Computed values

Compound, Symmetry, System, Functional, Remark, Result
4H-SiC, P63mc, "Y on Si's site, 4H polytype, quasi-cubic (k) Si site, neutral, 1 unpaired electron, 1e20 defects/cm³, averaged over directions", r²SCAN + T-matrix and Boltzmann transport, "this method missed its lab check; leaves out scattering by the defect's spin or reorientation; rough, as its electronic state depends on the k-points", lattice contribution to thermal conductivity at 300 K including boundary scattering with Lb = 20 nm 24.3 W/(m·K); lattice contribution to thermal conductivity at 300 K including boundary scattering with Lb = 100 nm 49.5 W/(m·K); lattice contribution to thermal conductivity at 300 K including boundary scattering with Lb = 1000 nm 75.7 W/(m·K)
cubic Mg1 O1, Fm-3m, "magnesium-site rhenium (ReMg), 1×10²⁰ cm⁻³ of defects in the -1 charge state, neglecting phonon-carrier scattering", r²SCAN + T-matrix and Boltzmann transport, this method missed its lab check on dopants that give free carriers, lattice thermal conductivity at 300 K with defect scattering from the mass difference only 41.8 W/(m·K)
wurtzite InN, P63mc, "Ta on In's site, charge +2, no free-carrier scattering, 1e20 defects/cm³", r²SCAN + T-matrix and Boltzmann transport, this method missed its lab check on dopants that give free carriers; the defect's scattering is probably a little low, lattice thermal conductivity perpendicular to the c axis at 300 K 69.0 W/(m·K); phonon thermal conductivity parallel to the c-axis at T = 300 K 73.2 W/(m·K)
GaSb-I, -, "gallium-site yttrium (YGa), neutral, off-site Y, vacancy–interstitial-like, defect concentration 1×10²⁰ cm⁻³", PBEsol (partly with r²SCAN force constants) + T-matrix and Boltzmann transport, "the same calculation in r2SCAN missed its lab check; from a small supercell, whose images affect the defect strongly; the host's gap nearly or wholly closes in this functional", lattice thermal conductivity at 300 K with defect scattering from the mass difference only 29.0 W/(m·K); phonon thermal conductivity at 300 K with defect-induced force-constant changes but no mass difference 9.31 W/(m·K)
monoclinic HfO2, P21/c, "oxygen-site phosphorus (PO), threefold-coordinated O site, charge state +1, P relaxed off-site into an interstitial–vacancy-like configuration, free-carrier scattering neglected, defect concentration 1×10²⁰ cm⁻³, directionally averaged", r²SCAN + T-matrix and Boltzmann transport, this method missed its lab check on dopants that give free carriers; the defect's scattering is probably a little low; the host's anharmonic force constants fit less well than usual, lattice contribution to thermal conductivity at 300 K including boundary scattering with Lb = 20 nm 4.48 W/(m·K); lattice contribution to thermal conductivity at 300 K including boundary scattering with Lb = 100 nm 6.54 W/(m·K); lattice contribution to thermal conductivity at 300 K including boundary scattering with Lb = 1000 nm 8.93 W/(m·K)
beta-Si3N4, -, "carbon interstitial defect (C_i), 1×10²⁰ cm⁻³ of defects in the -2 charge state, neglecting phonon-carrier scattering", r²SCAN + T-matrix and Boltzmann transport, this method missed its lab check on dopants that give free carriers; the defect's scattering is probably a little low; this method makes the pure crystal's conductivity far too high, lattice thermal conductivity perpendicular to the c axis at 300 K 63.4 W/(m·K); phonon thermal conductivity parallel to the c-axis at T = 300 K 118 W/(m·K)
monoclinic Ga2O3, -, "nitrogen interstitial defect (N_i), charge q = 0, spin moment 1 μB, n_def = 1×10²⁰ cm⁻³, orientationally averaged", PBEsol (partly with r²SCAN force constants) + T-matrix and Boltzmann transport, the same calculation in r2SCAN missed its lab check; leaves out scattering by the defect's spin or reorientation, lattice contribution to thermal conductivity at 300 K including boundary scattering with Lb = 20 nm 5.25 W/(m·K); lattice contribution to thermal conductivity at 300 K including boundary scattering with Lb = 100 nm 8.34 W/(m·K); lattice contribution to thermal conductivity at 300 K including boundary scattering with Lb = 1000 nm 12.5 W/(m·K)
wurtzite AlN, P63mc, "Ta on Al's site, charge +1, 1 unpaired electron, no free-carrier scattering, 1e20 defects/cm³, averaged over directions", PBEsol (partly with r²SCAN force constants) + T-matrix and Boltzmann transport, "the same calculation in r2SCAN missed its lab check on dopants that give free carriers; the defect's scattering is probably a little low; leaves out scattering by the defect's spin or reorientation; from a small supercell, whose images affect the defect strongly; the force constants are rough; sensitive to a small gap between the defect's levels", lattice contribution to thermal conductivity at 300 K including boundary scattering with Lb = 20 nm 26.9 W/(m·K); lattice contribution to thermal conductivity at 300 K including boundary scattering with Lb = 100 nm 51.7 W/(m·K); lattice contribution to thermal conductivity at 300 K including boundary scattering with Lb = 1000 nm 72.0 W/(m·K)